H-doped MgZnO<sub>2</sub> (Pmc2₁), 6.25% H_O, 2.6×10²¹ cm⁻³, ordered alloy, periodic array of neutral dopants, site beside 2 Mg and 2 Zn, at the undoped r2SCAN lattice, site symmetry m, no spin-orbit coupling
functional: LAK on r²SCAN geometries
remark: the same calculation in HSE06 missed its lab check; another form is close in energy, and other methods may prefer it
optical effective mass along a (undoped host with as many electrons in rigid bands): 0.587 m_e
optical effective mass along b (undoped host with as many electrons in rigid bands): 0.606 m_e
optical effective mass along c (undoped host with as many electrons in rigid bands): 0.596 m_e